| Formula | Symmetry | System | Theory | Remark | γ_surf [J/m^2] |
|---|---|---|---|---|---|
| IrYSi3(100) | I4mm | film thickness 6.2 Å | MS-PBEl | doubtful: it includes the strain energy of another functional's geometry | 1.32 |
| MoNbN2(11-20) | P6_3/mmc | film thickness 4.3 Å | PET-MAD-S 1.6 (machine-learned potential) | - | 2.81 |
| Pt5Co3(110) | P4/mmm | film thickness 9.5 Å | BEEF-vdW | doubtful: it includes the strain energy of another functional's geometry | 2.05 |
| CrMo4W4(010) | Fmmm | film thickness 18.7 Å | r²SCAN | - | 3.45 |